Simulation summary

1. perovskite BaTiO3 with 1 Ba replaced by Y and 1 Ti by Al in a supercell of 8 formula units, stress-free SQS, one configuration, sp. gr. Cm, pseudocubic c ≥ b ≥ a: r2SCAN+rVV10 (remark: not checked against measurements; the cell is polar, so this may be a frozen ferroelectric's response; includes local shifts around the defects) ionic polarization P_ion (nominal charges) 21.3 μC/cm2